Computed values

Calculations on the point defect $\mathrm{Ag_{Zn}}$ in ordered Mg$_{0.5}$Zn$_{0.5}$Se (P$\bar{4}$m2) (ordered alloy) with DD-RSH-CAM yield a nearest-neighbour distance d$_{NN}$ of Ag (neighbour: Se), charge -1 of 2.62 Å and a Δr(Ag) from the lattice site, q = -1 of 0.02 Å. Calculations on Ag on As's site in As2Se3 (C2/m) (on the 4i site with 6 Se neighbours at a mean 2.68 Å) with HSE06 hybrid DFT yield a nearest-neighbour distance d$_{NN}$ of Ag (neighbour: Se), charge -4 of 2.60 Å and a Δr(Ag) from the lattice site, q = -4 of 0.66 Å.